Computed values

- CuSn4 (Ccce, orthorhombic): DFT-PBEsol electronic density of states near the Fermi level (within about 0.2 eV) 0.430 states/eV per atom, G_VRH 17.63 GPa, modulus of elasticity (Hill average) 48.27 GPa, Poisson's ratio (Voigt–Reuss–Hill average) 0.369, isotropic aggregate VP 3.331 km s⁻¹, aggregate shear-wave velocity VS 1.517 km s⁻¹
- HfZrTiSeS5 (Cm, monoclinic): rev-vdW-DF2 (remark: doubtful: it includes the strain energy of another functional's geometry) mixing energy relative to HfZrTiS6 and HfZrTiSe6 in the Cm structure 0.966 meV/atom
- SrTi2Pt2 (I4/mmm, tetragonal), on the lattice of SrZr2Pt2: DFT-HSE06 computed VBM–CBM gap 0.00 eV
- Rb2MgSiSe4 (I-42m, tetragonal): MACE-MPA-0 (machine-learned potential) elastic stiffness coefficient c11 29.89 GPa, elastic stiffness coefficient c12 11.64 GPa, elastic stiffness coefficient c13 7.50 GPa, elastic stiffness coefficient c33 66.92 GPa, elastic stiffness coefficient c44 -16.65 GPa
- Zn2AsI (I-42d): TASK (remark: doubtful) orientationally averaged effective hole mass (harmonic average) 0.378 m_0
- ordered SrZn0.5Cd1.5PbSi (C2, monoclinic): DFT-r2SCAN average distance from the Pb site to its 5 nearest neighbors 2.967 angstrom
- L12 FePd3: DFT-PBEsol volume 14.0 A^3/atom
- CsInBr2 (R-3m, rhombohedral), +0.75% biaxial strain in the (0001) plane: LAK strain-induced change in total energy 0.204 meV/atom, average in-plane stress (tensile positive) 0.128 GPa
- ordered AgInSe0.5S1.5 (Pm, monoclinic): DFT-HSE06 formation enthalpy -0.48 eV per atom
- La2Ag4ZnIn3 (Amm2): HSE12 volume 24.0 A^3/atom
- KAlH2 (Cmcm): PBEsol on HSE06 bands with spin–orbit coupling direction-averaged μe at 300 K 70.90 cm2/V·s, hole mobility μh at 300 K (averaged over directions) 12.88 cm2/V·s
- CsRbHCl (R3m, rhombohedral): WC (remark: doubtful) orientationally averaged effective hole mass (harmonic average) 5.060 m_0
- ordered AlP0.5Sb0.5 (R3m, rhombohedral), +0.75% uniaxial strain along [0001]: mBJ computed VBM–CBM gap 1.04 eV
- Zr2AsPTeSe (Cm, monoclinic): MACE-MPA-0 (machine-learned potential) frequency of the highest optical mode at Γ in the computed cell 256.2 cm^-1, mixing energy relative to Zr2As2TeSe and Zr2P2TeSe in the Imm2 structure 5.720 meV/atom
- CdIn2PbCl6 (R3, rhombohedral): DFT-PBEsol elastic-constant Debye temperature TD 126.5 K
- LaPdInGa2 (I-4m2, tetragonal): DFT-r2SCAN formation enthalpy -0.73 eV per atom